First-principles data

| crystal | symmetry | observed | theory | result |
|---|---|---|---|---|
| Ni4O24Ta7V | P1, no. 1 | - | r²SCAN+U | mass density 7.99 g/cm³; ΔE vs. competing phases 20 meV/atom |
| Mg4Pd12B | Im-3m | - | DFT-r2SCAN | mass density 9.11 g/cm³; ΔE vs. competing phases 11 meV/atom; cohesive energy per atom 4.18 eV atom⁻¹; density of states at the Fermi energy 0.69 per eV per atom |
| CsN5Sc2Zr2 | R-3m, no. 166 | - | DFT-r2SCAN | mass density 5.68 g/cm³; ΔE vs. competing phases 24 meV/atom; cohesive energy per atom 6.12 eV atom⁻¹ |
| ordered K0.5Na0.5CuO2 | Pmmn, no. 59 | - | r²SCAN+U | mass density 3.53 g/cm³; ΔE vs. competing phases 20 meV/atom |
| Sn2(AsO4)(PO4)(OH)2·2H2O | P-1 | - | DFT-r2SCAN | mass density 3.62 g/cm³; ΔE vs. competing phases 23 meV/atom; cohesive energy per atom 4.29 eV atom⁻¹ |
| ordered SrNdGa0.75Al0.25O4 | P1, no. 1 | - | rev-vdW-DF2 | mass density 6.45 g/cm³; ΔE vs. competing phases 20 meV/atom |
| Ag2SiSrTe4 | I-42m, no. 121 | - | DFT-r2SCAN | mass density 5.62 g/cm³; ΔE vs. competing phases 28 meV/atom; cohesive energy per atom 3.23 eV atom⁻¹ |
| cubic perovskite BaO3Os | - | - | DFT-PBEsol | mass density 9.85 g/cm³; density of states at the Fermi energy 0.66 per eV per atom |
| Li19Ga8C48 | P-3m1 | - | r²SCAN+rVV10 | mass density 2.74 g/cm³ |
| Ge3TeZr5 | Cmcm, no. 63 | - | DFT-r2SCAN | mass density 7.48 g/cm³; ΔE vs. competing phases 68 meV/atom; cohesive energy per atom 5.58 eV atom⁻¹; density of states at the Fermi energy 0.36 per eV per atom |
| Ba2O7V2 | C2/c, no. 15 | - | LAK | mass density 4.48 g/cm³ |
| Ga2(SeO4)3 | R-3 | density = 4.13 g/cm³ (rhombohedral, powder, X-ray density) | DFT-r2SCAN | mass density 4.08 g/cm³; ΔE vs. competing phases -18 meV/atom; cohesive energy per atom 3.82 eV atom⁻¹ |
| Fe5SbZn3 | I4/m, no. 87 | - | DFT-r2SCAN | mass density 7.63 g/cm³; ΔE vs. competing phases 150 meV/atom; cohesive energy per atom 3.24 eV atom⁻¹; density of states at the Fermi energy 0.45 per eV per atom |
| AsCaPd | I4_1md, no. 109 | - | r²SCAN+rVV10 | mass density 5.78 g/cm³; ΔE vs. competing phases -24 meV/atom; cohesive energy per atom 4.29 eV atom⁻¹; density of states at the Fermi energy 0.38 per eV per atom |
| CaNNi | P4_2/mmc, no. 131 | - | r²SCAN+rVV10 | mass density 4.32 g/cm³; cohesive energy per atom 4.76 eV atom⁻¹ |
| Li2PbO3 | C2/m | - | DFT-r2SCAN | mass density 6.88 g/cm³; ΔE vs. competing phases 9 meV/atom; cohesive energy per atom 3.99 eV atom⁻¹ |